Within DFT-HSE06, monoclinic C3H5N9O3 (space group P2_1) is found to have a calculated smallest valence-to-conduction band separation at the same k-point of 4.77 eV and a calculated Eg^SOC of 4.77 eV.
Within r2SCAN+rVV10, Rb2PbU3S8 (space group R3m) is found to have an E_f of -1.5 eV per atom.